Computed values

monoclinic Ti$_{2}$WCu$_{4}$Al in #11 was studied in PET-OMat-S (machine-learned potential), where its bulk modulus B$_{0}$ equals 137 GPa. Within PBEsol, the (11-20) facet of rhombohedral Rb$_{3}$K$_{2}$AgSb$_{2}$ in #166 (9.1 Å thick film) is found to have an EA of 2.67 eV.